Calculated properties

1. cubic MgO (magnesium oxide) (Fm-3m), Al_Mg–V_Mg complex, 0 charge state, S = 1/2, symmetry close to Cs: PBEsol on HSE06 geometries (remark: HSE06, which gave the structure, may spread the hole too far; its structure isn't quite that of the measured centre) integrated spin density summed over all Al sites 0.00 electrons, integrated spin density summed over all Mg sites -0.01 electrons, integrated spin density summed over all O sites 1.01 electrons
2. cubic Sc2O3 (Ia-3), Al on Sc's site, on the Sc site with 6 O neighbours at a mean 2.12 Å, net spin 1 μB at charge +1 and 0 μB at charge 0, in a metastable form at charge +1: DD-r²SCAN configuration-coordinate difference ΔQ between the q = +1 and q = 0 equilibrium geometries 2.17 amu^½ Å, ΔR_max between charge states +1 and 0 0.21 angstrom
3. otherwise clean GaP(110), reaction AsH2C(CH3)3(g) + CH3* → AsHC(CH3)3* + CH4(g) (exchange with a surface group; the molecule's H atom bonds to the surface group's C atom, and the rest of the molecule stays on the surface) at a surface Ga atom, a neighbouring P bears H, 1.25 nm² cell: r²SCAN+rVV10 TS bond length of the new H-C bond 1.50 angstrom, TS bond length of the scissile As-H bond 1.86 angstrom, TS bond length of the scissile Ga-C bond 2.18 angstrom, lower limit on νi of the TS imaginary mode 1239 cm-1
4. reaction TiCpCl3* → Ti(cyclo[CCHCHCHCH])Cl3* + H* on Al-terminated γ-TiAl(110) precovered with 17.5 Al per nm², slab area 1.37 × 10⁻¹⁴ cm² per cell: rev-vdW-DF2 (remark: this method missed its lab check on clean surfaces' barriers; the barrier may be too low, as DFT didn't follow the whole path; the saddle is mainly another motion than the bond's breaking; it binds differently on the clean surface) transition-state energy relative to that on the clean surface, both referenced to the gas phase -0.13 eV
5. O-modified H:Si0.5Ge0.5(100)-(2×1) (19.6 O adsorbed per nm², initially one H per dimer atom), periodic surface cell, 1.23 nm² in area: rev-vdW-DF2//r²SCAN+rVV10 (remark: a rebuilt layer, which a real surface needn't reach; one random arrangement of the alloy; r2SCAN+rVV10 missed its lab check on level shifts) change in vacuum level on surface modification, aligned to the potential in the slab interior 0.35 eV
6. outward diffusion of S at the Si-terminated NbSi2(10-12) surface, 1.0 S atoms/nm², from its most stable site up to 2.15 Å deep to that on the surface: BEEF-vdW on rescaled rev-vdW-DF2 geometries (remark: not checked against measurements; a host atom moved far off its site; metastable, as a structure with a displaced host atom lies over 1 eV lower; a lower route may have been missed; the saddle leads to a state with a displaced host atom) overall energy barrier without zero-point correction 0.19 eV
7. Si vacancy near the SiO2/4H-SiC interface on the polar faces (model 3), 5.8 Å inside 4H-SiC from interface 1, where its Si face (0001) meets SiO2, site bonded to 4 C: HISS (remark: one site in one model; the defect moves or rebonds away from this site; includes a wider rearrangement of the stack; the same calculation in HSE06 missed its lab check) Et − Ev (+2/+1), 4H-SiC 1.51 eV, Et − Ev (+1/0), 4H-SiC 2.37 eV
8. orthorhombic TiSi2 (titanium disilicide) (Fddd), freestanding NW (wire axis ∥ [001], D = 1.28 nm), a < b < c setting, 78 atoms per wire unit cell, composition Ti26Si52: PBEsol on rescaled r²SCAN geometries (remark: this method missed its lab check on elements' work functions; partly reconstructed from the ideal cut) electron work function 3.87 eV
9. wurtzite ZnO with La on 12.5% of the cation sites and compensating vacancies on 6.25% of the cation sites, stress-free, one quasi-random Zn39La6O48 cell, uniform polarization reversal through the layered hexagonal structure: LDA (remark: not checked against measurements) energy barrier for polarization reversal 145.9 meV per formula unit, ΔE(reversed − initial), same dopant site occupancy 23.9 meV per formula unit, spontaneous polarisation along c, taken as half the switched charge 86.0 μC/cm²
10. tetragonal NbAs (niobium arsenide) (I41md), unsupported 0.69-nm-thick nanosheet with (100) faces, made, 4 atomic layers thick, top surface covered by an ordered oxygen overlayer at 2.4 atoms nm⁻²: r2SCAN optimized spacing between layers 1 and 2, counted from the top surface 1.674 angstrom, optimized spacing between layers 2 and 3, counted from the top surface 1.824 angstrom, optimized spacing between layers 3 and 4, counted from the top surface 1.630 angstrom
11. w-aluminum nitride, Sc_Al–V_Al complex, charge -2, spin 1/2, about C1 symmetry, nucleus: Al with 4 N at 1.87 to 1.90 Å, 1.87 Å from the atom with the most spin, the higher in isotropic coupling's size of 2 such: r²SCAN on HSE06 geometries (remark: the isotropic part lacks core polarization) ²⁷Al Fermi contact coupling A_iso -29.4 MHz, ²⁷Al anisotropic hyperfine constant b (A∥ = a + 2b) 1.00 MHz
12. Si3H8* + Cl* → SiH3SiH2SiH2* + HCl* step on the (111) surface of NiSi, Ni/Si-terminated and precovered with 6.9 Cl per nm², slab area 1.16 × 10⁻¹⁴ cm² per cell: harmonic transition-state theory on r²SCAN+rVV10//rev-vdW-DF2 (remark: the same calculation in rev-vdW-DF2 missed its lab check on clean surfaces' barriers; an adsorbed state may be short-lived; the layer rearranges into a higher form than its reference, and a lower one may exist; the surface itself rearranges) 200 °C forward rate constant per site at unit coverages, log10(k/s⁻¹) 1.8, 300 °C forward rate constant per site at unit coverages, log10(k/s⁻¹) 3.7, 400 °C forward rate constant per site at unit coverages, log10(k/s⁻¹) 5.0
13. three-step thermal ALD of TiN with Ti(C6H6)2, H2 and NH3 pulses, in that order, on TiN(100) with mixed N–Ti termination, doses: 10 Pa for 2 s then 100 Pa for 10 s then 100 Pa for 10 s, with 5 s purges: a mean-field microkinetic model on optB88-vdW//rev-vdW-DF2 (worse than guessing on published processes) (remark: this model missed its lab check; the model lacks some of a nitride's states, so a lack of growth may be false; growth from the precursor alone may be false; the model has no sink for the precursor's carbon, so any that stays limits growth; no growth of TiN; that may be false, as this functional puts deposition too far uphill; the lack of growth may be false, as a ligand can't leave in the model) net growth per cycle (GPC) of N at 100 °C 0.00 atoms/nm², net growth per cycle (GPC) of Ti at 100 °C 0.00 atoms/nm², net growth per cycle (GPC) of N at 200 °C 0.0057 atoms/nm², net growth per cycle (GPC) of Ti at 200 °C 0.0057 atoms/nm²
14. NiAl (Pm-3m), randomly placed Mg atoms on Al sites, 6.1 per 100 lattice sites, or 12% of the Al sites: r²SCAN on PBEsol geometries estimated relative weight of Ni states in the Fermi-level PDOS 92 %, estimated relative weight of Al states in the Fermi-level PDOS 7 %, estimated relative weight of Mg states in the Fermi-level PDOS 1 %
15. monoclinic hafnium oxide (P21/c), S_O–Zr_Hf complex, charge state +2, at the O site coordinated by 3 Hf at 2.04–2.14 Å: r2SCAN atoms-in-molecules (AIM) charge of one oxygen atom 1.9 Å from the defect's center -1.19 e, atoms-in-molecules (AIM) charge of one oxygen atom 2.3 Å from the defect's center -1.36 e, atoms-in-molecules (AIM) charge of one oxygen atom 2.4 Å from the defect's center -1.30 e, atoms-in-molecules (AIM) charge of one oxygen atom 2.5 Å from the defect's center -1.35 e, atoms-in-molecules (AIM) charge of one hafnium atom 2.9 Å from the defect's center 2.62 e, atoms-in-molecules (AIM) charge of one hafnium atom 3.0 Å from the defect's center 2.57 e
16. amorphous In-Ga-Zn oxide (In:Ga:Zn = 2:1:3), O atom (bonded to 1 In and 2 Zn at 1.86 to 2.04 Å), defect-free, quenched sample 3: LAK on r²SCAN geometries (remark: such values missed their lab check; a learned potential made the glass) ¹⁷O quadrupolar coupling constant C_Q 4.48 MHz